| Compound | Symmetry | System | Method | Result | measured |
|---|---|---|---|---|---|
| PaO2H | Fm-3m | - | r2SCAN | density 11.11 g/cm³; energy above competing phases 179 meV/atom; cohesive energy 6.29 eV/atom | - |
| RaTe | Fm-3m, no. 225 | ISPIN = 1 | r2SCAN | density 6.13 g/cm³; cohesive energy 3.87 eV/atom | - |
| O<sub>2</sub>Te | Fdd2, no. 43 | - | r2SCAN+rVV10 | density 5.74 g/cm³; energy above competing phases 21 meV/atom; cohesive energy 3.83 eV/atom | O2Te (P41212): cohesive energy = 241.8 kcal/mol; O2Te (phase not stated): density = 5.91 g/cm³ (one of two forms listed, form not named) |
| SrCrHO2 | Pmma | - | r2SCAN | density 5.14 g/cm³; energy above competing phases 13 meV/atom; cohesive energy 4.78 eV/atom | - |
| AgF<sub>4</sub>Tm | P4/nbm, no. 125 | - | r2SCAN | density 7.06 g/cm³; energy above competing phases 14 meV/atom | - |
| Co<sub>3</sub>F<sub>15</sub>Fe<sub>2</sub> | P1, no. 1 | - | r2SCAN+U | density 3.44 g/cm³; energy above competing phases 14 meV/atom | - |
| AgCl<sub>2</sub>Cs | Cmcm, no. 63 | - | r2SCAN | density 4.30 g/cm³ | - |
| Hf9B2C8 | R-3m | - | r2SCAN | density 12.45 g/cm³; energy above competing phases 18 meV/atom; cohesive energy 7.94 eV/atom; states at Fermi level 0.14 per eV per atom | - |
| B<sub>4</sub>CoNi<sub>3</sub>Tm | C2, no. 5 | ISPIN = 1 | PBE | density 8.44 g/cm³; states at Fermi level 0.59 per eV per atom | - |
| AsSbTe<sub>3</sub> | P1, no. 1 | - | r2SCAN+rVV10 | density 5.93 g/cm³; cohesive energy 2.66 eV/atom | - |
| Co<sub>2</sub>K<sub>2</sub>O<sub>5</sub> | Cmce, no. 64 | - | r2SCAN+U | density 2.73 g/cm³; energy above competing phases 142 meV/atom | - |
| FePtF5 | P-1 | - | r2SCAN+U | density 5.94 g/cm³; energy above competing phases 68 meV/atom | - |
| MoFeCoP | I-42m | - | PBE | density 8.20 g/cm³; energy above competing phases 132 meV/atom; cohesive energy 5.28 eV/atom; states at Fermi level 0.74 per eV per atom | - |
| B<sub>2</sub>O<sub>3</sub>-I | - | - | r2SCAN | density 2.53 g/cm³; energy above competing phases -1925 meV/atom; cohesive energy 6.72 eV/atom | density = 2.56 g/cm³ (B2O3-I (hexagonal)), cohesive energy = 6.4718 eV per atom (hexagonal, 0 K) |
| ScNiAl | P-62m | no spin | r2SCAN | density 4.61 g/cm³; cohesive energy 4.73 eV/atom; states at Fermi level 0.84 per eV per atom | - |
| Cl<sub>3</sub>KMn | Pnma, no. 62 | - | r2SCAN+U | density 2.67 g/cm³; energy above competing phases 5 meV/atom | Cl3KMn (tetragonal perovskite): density = 2.67 g/cm³ (flotation in toluene) |
| LuRuB2 | Pnma | - | r2SCAN | density 10.42 g/cm³; energy above competing phases -16 meV/atom; cohesive energy 6.46 eV/atom; states at Fermi level 0.58 per eV per atom | - |
| Mn<sub>2</sub>SSe | R-3m, no. 166 | - | r2SCAN+rVV10 | density 5.02 g/cm³; energy above competing phases 30 meV/atom; cohesive energy 4.16 eV/atom | - |
| InGa4As4P | I-4 | - | r2SCAN | density 5.18 g/cm³; energy above competing phases 15 meV/atom; cohesive energy 3.30 eV/atom | - |
| F<sub>2</sub>Fe | C2/m, no. 12 | - | r2SCAN+U | density 4.06 g/cm³; energy above competing phases 119 meV/atom | F2Fe (rutile, P42/mnm): density = 4.28 g/cm³ |
| BrF<sub>3</sub>Si | Aem2, no. 39 | - | rev-vdW-DF2 | density 2.55 g/cm³; energy above competing phases 20 meV/atom | - |
| Ce$_2$MgSn$_4$Bi | I4/mmm, No. 139 | - | r2SCAN | density 7.62 g/cm³; cohesive energy 3.66 eV/atom; states at Fermi level 0.611 per eV per atom | - |
| HfRu<sub>2</sub>Ti | P4/mmm, no. 123 | - | r2SCAN | density 11.37 g/cm³; energy above competing phases 30 meV/atom; cohesive energy 6.73 eV/atom; states at Fermi level 0.19 per eV per atom | - |
| GeMn<sub>3</sub>Sc<sub>2</sub> | Ama2, no. 40 | - | r2SCAN | density 5.40 g/cm³; energy above competing phases 66 meV/atom; cohesive energy 3.97 eV/atom; states at Fermi level 0.64 per eV per atom | - |
| Sr3Cu2Fe2O5S2 | I4/mmm | - | r2SCAN | density 5.32 g/cm³; energy above competing phases -15 meV/atom; cohesive energy 5.01 eV/atom | - |
| HfZrO2S2 | R3m | - | r2SCAN+rVV10 | density 6.08 g/cm³; energy above competing phases 75 meV/atom; cohesive energy 6.86 eV/atom | - |
| AsCrMn | P4/nmm, no. 129 | - | r2SCAN | density 6.45 g/cm³; cohesive energy 3.50 eV/atom; states at Fermi level 0.656 per eV per atom | - |
| Cu<sub>2</sub>FeK<sub>3</sub>O<sub>4</sub> | P4<sub>2</sub>/n, no. 86 | - | r2SCAN | density 3.11 g/cm³; energy above competing phases 135 meV/atom; cohesive energy 3.88 eV/atom | - |
| Mn<sub>2</sub>O<sub>9</sub>Zn<sub>7</sub> | Cm, no. 8 | - | r2SCAN+U | density 5.40 g/cm³; energy above competing phases 14 meV/atom | - |
| Na4VO4F | P21 | - | PBE | density 2.40 g/cm³; energy above competing phases 12 meV/atom; cohesive energy 4.61 eV/atom | - |
| LuO<sub>4</sub>Rb<sub>2</sub>Y | Pmma, no. 51 | - | r2SCAN | density 6.23 g/cm³; energy above competing phases 2 meV/atom; cohesive energy 5.61 eV/atom | - |
| Co2Si | Fm-3m | - | PBE | density 6.61 g/cm³; energy above competing phases 248 meV/atom; cohesive energy 5.06 eV/atom; states at Fermi level 1.50 per eV per atom | Co2Si (Pnma): density = 7.28 g/cm³ (273 K) |